First-principles data

When an O atom (neighbours Ga at 1.86 Å (which has 4 O), Zn at 1.95 Å (4 O), In at 2.13 Å (6 O); 1.99 Å from the defect) at an O vacancy (charge +2; the missing O was bonded to 2 Ga and 1 Zn; nearest metals Ga at 2.1 Å, Zn at 2.2 Å, Ga at 2.6 Å, Zn at 3.0 Å and In at 3.2 Å) in amorphous InGaZnO4 is calculated with r2SCAN (remark: such values missed their lab check; a learned potential made the glass), the nuclear quadrupole coupling constant C_Q of ¹⁷O is 6.11 MHz and the asymmetry parameter η of the electric field gradient tensor is 0.21.